DFT results

Calculations on the (010) surface of CuGaSTe (space group Cc) (4.0 Å film) with r²SCAN yield an ionization energy of 5.57 eV. Calculations on the (110) facet of LiAlSe2 (lithium aluminum diselenide) (space group I-42d) (thickness t = 4.1 Å) with HSEsol yield an ionization energy of 6.91 eV. With PBEsol, we obtain for the (010) surface of ZrO$_{2}$ (space group C2/m) (16.3 Å film) an ionization energy of 6.47 eV. With HSE06, we obtain for the (110) surface of In$_{2}$AsSb (space group I$\bar{4}$2d) (6.7 Å film) an ionization energy of 5.07 eV. Calculations on the (10-10) surface of Ba3Se2Po (space group P-3m1) (4.1 Å film) with r2SCAN+D3(BJ)-ATM yield an ionization energy of 3.60 eV. Calculations on the (11$\bar{2}$0) surface of BaSrZn$_{2}$Sn$_{2}$ (space group P$\bar{3}$m1) (9.2 Å film) with HSE06 (remark: doubtful: the cells may differ in a second way, such as a distortion that only some of them made, so their differences needn't come from the stated change) yield an ionization energy of 3.28 eV. Calculations on a Br1 Cl5 Pt1 Tl2(100) slab (space group I4mm) (thickness t = 10.4 Å) with HSE06 yield an ionization energy of 7.65 eV. With r2SCAN+SOC, we obtain for the (10$\bar{1}$1) surface of Ti$_{2}$Se$_{3}$ (space group R$\bar{3}$c) (5.2 Å film) an ionization energy of 4.96 eV. With HISS, we obtain for the (100) surface of MgZn$_{2}$WN$_{4}$ (space group I$\bar{4}$2m) (4.7 Å film) an ionization energy of 6.43 eV. Calculations on the (010) surface of AlNbO$_{4}$ (space group C2/c) (10.1 Å film) with vdW-DF3-opt2 yield an ionization energy of 7.19 eV. With HSE06, we obtain for the (001) surface of VNbO4 (space group P2/c) (10.0 Å film) an ionization energy of 6.34 eV. With PBEsol, we obtain for the (10$\bar{1}$0) surface of β-NaN$_{3}$ (7.4 Å film) an ionization energy of 4.01 eV.